Simulation summary

Compound  Symmetry  System  Theory  Remark  Result
tetragonal AgScTe$_{2}$  P-4m2  -  B1WC  -  computed band gap E$_{g}$ 2.22 eV
TiMo2Si2C5  R3m  -  PET-OMAD-S (machine-learned potential)  -  atomic volume 11.7 Å^3/atom
trigonal Cs$_{2}$LiInF$_{6}$  P-3m1  -  r2SCAN+D3(BJ)  without LO-TO splitting  maximum zone-center phonon frequency (no LO-TO splitting) 529 cm^-1
monoclinic WSeTe  C2/m  -3% biaxial strain in the (100) plane  optPBE-vdW  -  average DOS within approximately ±0.2 eV of the Fermi level 0.306 states/eV per atom; strain energy per atom 26.87 meV/atom; avg. in-plane stress (+ = tension) -5.667 GPa